Calculated properties

With r2SCAN meta-GGA, we obtain for orthorhombic PrPtAl intermetallic in Pnma (remark: 4f levels left out) a calculated energy gap of 0.0 eV.
Calculations on rhombohedral Sr3Nb2O8 (strontium niobium oxide) in R-3m with HSE06 hybrid DFT yield a calculated energy gap of 5.8 eV.
Calculations on Hf3Ni2Pt2As4 in Pm with HSE06 hybrid DFT yield a calculated energy gap of 0.0 eV.
With r2SCAN+rVV10, we obtain for orthorhombic At2 Sn1 Sr3 in Immm a calculated energy gap of 0.3 eV.
With HSE06 hybrid DFT, we obtain for monoclinic Li4PbFeO6 (lithium lead iron oxide) in C2 a calculated energy gap of 1.7 eV.
With HSE06 hybrid DFT, we obtain for K2EuCuCl6 in I4/mmm a calculated energy gap of 0.0 eV.
Calculations on trigonal Rh3In2Sn intermetallic in P-3m1 with r2SCAN meta-GGA yield a calculated energy gap of 0.0 eV.
With r2SCAN meta-GGA, we obtain for tetragonal La2CoPt3Si4 (lanthanum cobalt platinum silicide) in P-4m2 a calculated energy gap of 0.0 eV.
With HSE06 hybrid DFT, we obtain for triclinic CaNbF6 (calcium niobium fluoride) in P-1 a calculated energy gap of 2.2 eV.
Calculations on orthorhombic CuCrVS4 (copper chromium vanadium sulfide) in Imma with r2SCAN meta-GGA yield a calculated energy gap of 0.0 eV.
With r2SCAN meta-GGA, we obtain for tetragonal Y5Zn4In intermetallic in P4/mmm a calculated energy gap of 0.0 eV.
Calculations on C8H4Cl2N2 in C2/c with HSE06 hybrid DFT yield a calculated energy gap of 3.4 eV.
Calculations on Pu2Ti2O5Te2 in I4/mmm with HSE06 hybrid DFT yield a calculated energy gap of 0.0 eV.
With r2SCAN+rVV10, we obtain for Tl2Cu2AuBr6 in P-1 a calculated energy gap of 0.2 eV.
With r2SCAN meta-GGA, we obtain for monoclinic Zr4Pt2In5 intermetallic in P2/m a calculated energy gap of 0.0 eV.
Calculations on zinc-blende magnesium selenide with HSE06 hybrid DFT yield a calculated energy gap of 3.7 eV. When MgSe (F-43m) is measured, the band gap is 4.0 eV (zincblende).